## SeSnTe, 2D sheet, fixed MoSeTe cell
r²SCAN results
remark: doubtful
DOS near E_F (about ±0.2 eV): 0.429 states/eV per atom

## ordered Mg₀.₂Zn₀.₈O (Cm)
SevenNet-l3i5 (machine-learned potential) results
volume per atom: 12.4 Å3/atom

## ScAlBN3 (P3m1)
r²SCAN results
remark: doubtful
hole effective mass m_h* harmonically averaged over directions: 0.692 mₑ

## ordered Sn₀.₃₁₂₅Ge₀.₃₁₂₅Si₀.₃₇₅ (Cm)
PBE results
remark: doubtful: it includes the strain energy of another functional's geometry
E_f: 0.15 eV/atom

## CuAu-I ordered InGaAs2 (P-4m2)
r²SCAN results
remark: without LO-TO splitting
maximum zone-center phonon frequency (no LO-TO splitting): 243 cm^-1

## CdCO3 (R-3c), on the lattice of ZnCO3
RPBE results
calculated bandgap energy: 3.83 eV

## Hf₂O₈TiV (Pm)
PBEsol results
shortest bond length from Hf to its first coordination sphere: 1.909 Å
largest Hf–ligand distance in the first coordination shell: 2.150 Å

## Al₂Er (Fd-3m)
r²SCAN results
E_f: -0.59 eV/atom

## ordered Bi₂Te₁.₅S₀.₅Se (Pm), -3% [001] uniaxial strain
PET-MAD-S 1.6+D3(BJ) (machine-learned potential) results
volume per atom: 30.8 Å3/atom

## O₄SiTi (P6₃mc), (0001) biaxial strain, ε = +1%
PBEsol results
volume per atom: 20.9 Å3/atom

## niningerite (MgS)
PBEsol+SOC results
m_e*: 0.34 mₑ

## CdHgS₃Zn (P3m1), (0001) biaxial strain, ε = -3.6%
Stillinger-Weber (force field) results
volume per atom: 22.1 Å3/atom

## ordered Cs₀.₅Rb₀.₅MgCl₃ (P-6m2), (0001) biaxial strain, ε = -3%
PBE0@PBE results
calculated bandgap energy: 7.23 eV

## ordered RbCl₀.₆Br₀.₄ (Immm), fixed K₅Cl₃Br₂ cell
optB88-vdW results
calculated bandgap energy: 4.88 eV

## AlBP₂ (P3m1)
PET-MAD-S 1.6 (machine-learned potential) results
Voigt–Reuss–Hill shear modulus: 71.24 GPa
modulus of elasticity (Hill average): 171.5 GPa
elastic stiffness coefficient c11: 180.7 GPa
elastic stiffness coefficient c12: 38.48 GPa
elastic stiffness coefficient c13: 40.97 GPa
elastic stiffness coefficient c33: 283.0 GPa

## FeNi₅PdRe (P4/mmm)
PBE results
net magnetization: 0.60 μB per atom

## F₄SrZn (Cmc2₁), fixed BaZnF₄ cell
r²SCAN results
mean nearest-neighbour distance: 2.099 Å
average Sr-site bond length (9 nearest neighbors): 2.676 Å

## ordered SnS₀.₅Se₁.₅ (P-3m1), (0001) biaxial strain, ε = -3%
PBE+D3(BJ) results
calculated bandgap energy: 0.27 eV

## C15 Fe₂Y
RPBE results
DOS near E_F (about ±0.2 eV): 1.072 states/eV per atom
spin polarisation in the vicinity of the Fermi level: -18.79 %
largest local spin magnetic moment μ_spin: 2.031 Bohr magnetons
experimental value: ordered moment 1.77 μB (MgCu2 type, for Fe)

## GaHgO₆Sn₂ (R3)
r²SCAN results
remark: doubtful: it includes the strain energy of another functional's geometry
E_f: -1.47 eV/atom

## FeMnNiPt (Pmm2), (010) biaxial strain, ε = +2%
PBE results
remark: doubtful
DOS near E_F (about ±0.4 eV): 0.935 states/eV per atom
largest local spin magnetic moment μ_spin: 3.539 Bohr magnetons
strain energy per atom: 4.256 meV per atom
average in-plane normal stress (+ tensile, − compressive): 2.598 GPa

## rock-salt NaCl (Fm-3m)
PBE+D3(BJ) results
calculated lowest direct band-gap energy E_dir: 5.168 eV
experimental value: band gap 8.81 eV

## MgMn₄O₈ (F-43m)
PBE results
E_f: -1.79 eV/atom

## HfZrO4 (I41/a), +1.5% uniaxial strain along [001]
SevenNet-l3i5 (machine-learned potential) results
volume per atom: 11.7 Å3/atom